Computed values

formula	case	functional	remark	result
Ge–Mo pair (neutral atoms, isolated)	ΔE = E_pair − ΣE_atom, lowest electronic state identified	scalar-relativistic ωB97M-V	not checked against measurements	interaction energy at a separation of 2.2 Å -1.269 eV
P–Fe pair (neutral atoms, isolated)	ΔE = E_pair − ΣE_atom, lowest electronic state identified	scalar-relativistic r²SCAN	not checked against measurements	interaction energy at a separation of 0.5 Å 783.2 eV; interaction energy at a separation of 0.6 Å 454.1 eV; interaction energy at a separation of 0.7 Å 271.1 eV; interaction energy at a separation of 0.8 Å 157.5 eV; interaction energy at a separation of 0.9 Å 92.02 eV; interaction energy at a separation of 1 Å 55.23 eV
an isolated pair of neutral Mg and S atoms	lowest electronic state found, relative to the separate atoms	scalar-relativistic LDA	not checked against measurements	interaction energy at a separation of 0.4 Å 928.0 eV; interaction energy at a separation of 0.45 Å 713.3 eV; interaction energy at a separation of 0.5 Å 534.2 eV; interaction energy at a separation of 0.6 Å 298.8 eV; interaction energy at a separation of 0.7 Å 175.8 eV; interaction energy at a separation of 0.8 Å 109.1 eV
Ba–Pb pair (neutral atoms, isolated)	ΔE = E_pair − ΣE_atom, lowest electronic state identified	scalar-relativistic ωB97M-V	not checked against measurements; lacks spin-orbit coupling, which matters here	interaction energy at a separation of 2 Å 8.975 eV; interaction energy at a separation of 2.2 Å 3.830 eV; interaction energy at a separation of 2.4 Å 1.363 eV; interaction energy at a separation of 2.6 Å 0.316 eV; interaction energy at a separation of 2.8 Å -0.459 eV